Calculated properties

Task: estimate the PBE0-D3(BJ)//ωB97X-D3(BJ) result for the gas-phase dissociative ionization e⁻ + InMe2(CH2SiMe3) → InMe(CH2SiMe3) + CH3⁺ + 2 e⁻ (remark: not checked against measurements).
Answer: thermochemical threshold energy at 0 K 12.58 eV

Q: What does transition-state theory on optB88-vdW//r2SCAN+rVV10 give for the reaction N-H* + MoO2Cl2 → N-MoO2Cl* + HCl at a full inhibitor layer of acetic acid (bound by AcOH + NH2* → C2H3O2* + NH3; 4.3 per nm²), less one molecule per cell, on amorphous Si3N4 with 4.3 NH2 and 4.3 NH per nm² (1.16 nm² cell, gas at 10 Pa) (remark: not checked against measurements; its edge-sharing tetrahedra may be unusually reactive; one patch of a glass that a learned potential made; the slab has a lower form; with estimated vibrations)?
A: The log10 of the net rate per site in s⁻¹, ignoring competing reactions (250 °C) is 0.8, the log10 of the net rate per site in s⁻¹, ignoring competing reactions (400 °C) is 0.5 and the log10 of the net rate per site in s⁻¹, ignoring competing reactions (550 °C) is 0.3.

Q: What does HSE06-D3//r2SCAN+rVV10 give for adsorption system of ClF₃ on hydroxylated HfO₂(-111) (monoclinic phase), 2.3 terminal and 2.3 bridging OH nm^-2 (not dissociated, surface concentration 0.76E14 cm-2) (remark: not checked against measurements; partly dissociated, with a bond stretched by over 18%; at best metastable, as a reacted form is lower in r2SCAN+rVV10)?
A: The adsorption energy (negative if bound) is -1.71 eV.

Task: estimate the PBEsol result for the H adatom on the (110) surface of Mo in Im-3m, no. 229 ((5 4 -1) vicinal without reconstruction, 11.5 Å wide terraces separated by steps running along [1-11], step-bound H with bonds to 2 edge Mo and 1 Mo at the bottom of the step, H–H spacing 8.1 Å along the step) (remark: not checked against measurements).
Answer: energy relative to its best terrace site 0.06 eV

Task: estimate the HSE06 on r2SCAN geometries result for an O atom (neighbours Ga at 1.85 Å (which has 3 O), Ga at 1.89 Å (4 O), In at 2.24 Å (4 O); 2.6 Å from the defect) at an O vacancy holding one H (charge 0; as H on metal; the missing O was bonded to 2 In, 1 Ga and 1 Zn; nearest metals In at 2.0 Å, In at 2.1 Å, In at 2.5 Å, Zn at 2.6 Å and Ga at 3.2 Å) in amorphous multicomponent oxide with In, Ga and Zn cations in a mole ratio of 3:1:1 (remark: a learned potential made the glass; this form is never the stable one in HSE06).
Answer: net s spin on the atom (in its PAW sphere) 0.006 electrons and net p spin on the atom (in its PAW sphere) 0.042 electrons

Q: What does r2SCAN on HSE06 geometries give for a Na(Ga) center in GaN (charge -1, spin 1/2, about Cs symmetry, nucleus: Ga with 4 N at 1.94 to 1.95 Å, 3.43 Å from the atom with the most spin) (remark: the isotropic part lacks core polarization; in a test radical the isotropic part was over 25% off the all-electron value)?
A: The isotropic ⁶⁹Ga hyperfine coupling a is -12.5 MHz and the axial ⁶⁹Ga hyperfine coupling b (A∥ = a + 2b) is 0.53 MHz.

Task: estimate the r²SCAN result for an In atom (bonded to 5 O; 3.69 Å from the defect) at an O vacancy holding two H (charge 0; as two H on metals; the missing O was bonded to 2 Ga and 1 Zn; nearest metals Zn at 1.9 Å, Ga at 1.9 Å, Ga at 2.1 Å, Ga at 3.0 Å and Ga at 3.1 Å) in amorphous In-Ga-Zn oxide (In:Ga:Zn = 1:1:4) (remark: such values missed their lab check, which had only other elements; a learned potential made the glass; includes a lasting rearrangement of the glass).
Answer: quadrupole coupling C_Q of ¹¹⁵In -201 MHz and field-gradient asymmetry η 0.85

Q: What does rev-vdW-DF2 give for Mo((CH3)3CN) adsorbed on Mo/N-terminated β-Mo2N(001) (remark: the program warned about an electronic state)?
A: The shortest bond from adsorbate Mo to surface Mo is 2.60 Å, the shortest bond from adsorbate N to surface Mo is 2.04 Å, the C-C bond length within the adsorbate is 1.54 Å, the Mo-N bond length within the adsorbate is 1.89 Å and the C-N bond length within the adsorbate is 1.46 Å.